{"compound": "HfTi2GeO8", "space_group": "P2/m", "method": "GGA-PBEsol", "VRH shear modulus G [GPa]": 111.9, "Young's modulus (Voigt–Reuss–Hill average) [GPa]": 288.5, "Poisson's ratio (Hill)": 0.289, "longitudinal wave speed cL in a polycrystal [km s⁻¹]": 7.805, "vt (polycrystal) [km s⁻¹]": 4.252}
{"compound": "AgGaS2", "space_group": "P3m1", "method": "LDA", "lowest zone-centre optic mode frequency (negative when imaginary) [cm-1]": 65.15}